Calculated properties

Task: estimate the r2SCAN shifted to the HSE06 gap result for Ir3MgNb2Sb3 (space group Cc).
Answer: refractive index n along [010] at λ = 589 nm 4.92, RI at 589 nm (almost normal to the bc plane) 4.93 and n (λ = 589 nm, E at 6° to c) 5.20

Task: estimate the r2SCAN shifted to the HSE06 gap result for ordered Ba0.75Sr0.25MoO4 (space group P1).
Answer: refractive index at 589 nm for light polarized at 32° to b 1.97, index of refraction at 589 nm along a principal axis tilted 4° from a 2.00 and n (λ = 589 nm, E at 39° to c) 2.00

Q: What does r2SCAN+rVV10 shifted to the HSE06 gap give for Br6Cu2Pu (space group P2_1/c)?
A: The n (λ = 589 nm, E at 13° to c) is 1.77, the refractive index n along [010] at λ = 589 nm is 2.03 and the index of refraction at 589 nm along a principal axis tilted 41° from a is 2.52.

Task: estimate the r2SCAN+rVV10 shifted to the HSE06 gap result for K2Se2Zn (space group Ibam).
Answer: n (E ∥ a, λ = 589 nm) 2.12, refractive index n along [010] at λ = 589 nm 2.13 and refractive index along the c axis at 589 nm 2.21

Task: estimate the r2SCAN+rVV10 shifted to the HSE06 gap result for Ba2MnScS5 (space group Cmc21).
Answer: n (E ∥ a, λ = 589 nm) 1.81, refractive index n along [010] at λ = 589 nm 2.34 and refractive index along the c axis at 589 nm 2.47

Q: What does r2SCAN shifted to the HSE06 gap give for BaCu2SnS4 (space group C2)?
A: The n (λ = 589 nm, E at 55° to c) is 2.40, the index of refraction at 589 nm along a principal axis tilted 14° from a is 2.85 and the refractive index n along [010] at λ = 589 nm is 3.01.

Q: What does r2SCAN+U shifted to the HSE06 gap give for K2NiTeO6 (space group R3)?
A: The real part of the refractive index at 589 nm with the electric field perpendicular to c is 2.31 and the refractive index along the c axis at 589 nm is 2.02.

Task: estimate the r2SCAN shifted to the HSE06 gap + SOC result for CsNaPb2Cl6 (space group R3).
Answer: real part of the refractive index at 589 nm with the electric field perpendicular to c 2.02 and refractive index along the c axis at 589 nm 2.03

Q: What does r2SCAN+rVV10 shifted to the HSE06 gap give for ordered BiOI0.5Cl0.5 (space group P4mm)?
A: The real part of the refractive index at 589 nm with the electric field perpendicular to c is 2.72 and the refractive index along the c axis at 589 nm is 2.50.

Q: What does r2SCAN shifted to the HSE06 gap give for Tl2Ca2O5 (space group Cmc21)?
A: The n (E ∥ a, λ = 589 nm) is 2.25, the refractive index n along [010] at λ = 589 nm is 2.30 and the refractive index along the c axis at 589 nm is 2.39.

Q: What does r2SCAN+rVV10 shifted to the HSE06 gap give for BaNbRbSe4 (space group P2_1/m)?
A: The n(589 nm) nearly ⊥ ab is 2.48, the index of refraction at 589 nm along a principal axis tilted 9° from a is 2.60 and the refractive index n along [010] at λ = 589 nm is 2.62.

Task: estimate the r2SCAN shifted to the HSE06 gap result for AcBiO4 (space group I4_1/a).
Answer: real part of the refractive index at 589 nm with the electric field perpendicular to c 2.26 and refractive index along the c axis at 589 nm 2.23

Q: What does r2SCAN+U shifted to the HSE06 gap give for PbCoPuO6 (space group P-31c)?
A: The real part of the refractive index at 589 nm with the electric field perpendicular to c is 2.90 and the refractive index along the c axis at 589 nm is 2.80.

Experimentally, Na2CrO4(H2O)4 (phase not stated) has a refractive index of 1.321 (at 589 nm, least principal value) and a refractive index of 1.447 (at 589 nm, middle principal value).
Q: What does r2SCAN shifted to the HSE06 gap give for Na2CrO4·4H2O (space group P2_1/c)?
A: The refractive index at 589 nm normal to the bc plane is 1.66, the refractive index n along [010] at λ = 589 nm is 1.67 and the refractive index along the c axis at 589 nm is 1.70.

Q: What does r2SCAN+rVV10 shifted to the HSE06 gap give for Ca2TeS (space group R-3m)?
A: The real part of the refractive index at 589 nm with the electric field perpendicular to c is 2.47 and the refractive index along the c axis at 589 nm is 2.46.

Task: estimate the r2SCAN shifted to the HSE06 gap result for As2K3LiO7 (space group C222_1).
Answer: n (E ∥ a, λ = 589 nm) 1.63, refractive index n along [010] at λ = 589 nm 1.62 and refractive index along the c axis at 589 nm 1.61

Q: What does r2SCAN+U shifted to the HSE06 gap give for Ba2CeO6Re (space group C2/m)?
A: The RI at 589 nm (almost normal to the bc plane) is 2.74, the n (λ = 589 nm, E at 44° to c) is 2.87 and the refractive index at 589 nm for light polarized at 44° to b is 4.17.

Q: What does r2SCAN+rVV10 shifted to the HSE06 gap give for Br6RbSnTm (space group P312)?
A: The real part of the refractive index at 589 nm with the electric field perpendicular to c is 2.00 and the refractive index along the c axis at 589 nm is 1.92.

Task: estimate the r2SCAN shifted to the HSE06 gap result for O3Rb2Se (space group P321).
Answer: real part of the refractive index at 589 nm with the electric field perpendicular to c 1.69 and refractive index along the c axis at 589 nm 1.60

Q: What does r2SCAN+U shifted to the HSE06 gap give for GeNiO6Sc2 (space group R3)?
A: The real part of the refractive index at 589 nm with the electric field perpendicular to c is 2.05 and the refractive index along the c axis at 589 nm is 2.00.

Task: estimate the r2SCAN+rVV10 shifted to the HSE06 gap result for Ce2NpSe6Tl3 (space group C2/m).
Answer: refractive index along c* at a wavelength of 589 nm 2.62, n (E ∥ a, λ = 589 nm) 2.72 and refractive index n along [010] at λ = 589 nm 2.72

Task: estimate the r2SCAN+U shifted to the HSE06 gap result for BaCoO8S2 (space group P-1).
Answer: index of refraction at 589 nm along a principal axis tilted 25° from a 1.64, refractive index at 589 nm for light polarized at 43° to b 1.65 and n (λ = 589 nm, E at 22° to c) 1.67

Q: What does r2SCAN+rVV10 shifted to the HSE06 gap give for C10H18Cu2N4O10 (space group P-1)?
A: The refractive index at 589 nm for light polarized at 28° to b is 1.57, the n (λ = 589 nm, E at 30° to c) is 1.76 and the index of refraction at 589 nm along a principal axis tilted 48° from a is 1.80.

Experimentally, KThF5 (phase not stated) has a refractive index of 1.475 (at 589 nm, middle principal value).
Task: estimate the r2SCAN shifted to the HSE06 gap result for KThF5 (space group C2/c).
Answer: index of refraction at 589 nm along a principal axis tilted 15° from a 1.48, n (λ = 589 nm, E at 18° to c) 1.49 and refractive index n along [010] at λ = 589 nm 1.50

Task: estimate the r2SCAN+rVV10 shifted to the HSE06 gap result for Cl3IPdTl2 (space group Amm2).
Answer: n (E ∥ a, λ = 589 nm) 2.07, refractive index n along [010] at λ = 589 nm 2.34 and refractive index along the c axis at 589 nm 2.32

Q: What does r2SCAN+rVV10 shifted to the HSE06 gap give for As2MgRb2Yb (space group P-4m2)?
A: The real part of the refractive index at 589 nm with the electric field perpendicular to c is 2.73 and the refractive index along the c axis at 589 nm is 2.71.

Task: estimate the r2SCAN shifted to the HSE06 gap result for Ag2SnTeO6 (space group C2/m).
Answer: refractive index n along [010] at λ = 589 nm 2.43, n (λ = 589 nm, E at 14° to c) 2.59 and index of refraction at 589 nm along a principal axis tilted 22° from a 2.71

Q: What does r2SCAN+rVV10 shifted to the HSE06 gap give for (NO)(IF5)(NO3) (space group P-1)?
A: The index of refraction at 589 nm along a principal axis tilted 49° from a is 1.68, the n (λ = 589 nm, E at 25° to c) is 1.78 and the index of refraction at 589 nm along a principal axis tilted 43° from a is 1.99.

Q: What does r2SCAN shifted to the HSE06 gap + SOC give for ordered TlI0.8Br0.2 (space group Immm)?
A: The n (E ∥ a, λ = 589 nm) is 2.75, the refractive index n along [010] at λ = 589 nm is 2.74 and the refractive index along the c axis at 589 nm is 2.75.

Task: estimate the r2SCAN+rVV10 shifted to the HSE06 gap result for In2RaTe4 (space group I422).
Answer: real part of the refractive index at 589 nm with the electric field perpendicular to c 2.95 and refractive index along the c axis at 589 nm 3.32

Q: What does r2SCAN shifted to the HSE06 gap give for CsY(BH4)4 (space group I41/a)?
A: The real part of the refractive index at 589 nm with the electric field perpendicular to c is 1.58 and the refractive index along the c axis at 589 nm is 1.57.

Q: What does r2SCAN shifted to the HSE06 gap give for Cl2GdO2Y (space group P4mm)?
A: The real part of the refractive index at 589 nm with the electric field perpendicular to c is 1.99 and the refractive index along the c axis at 589 nm is 1.95.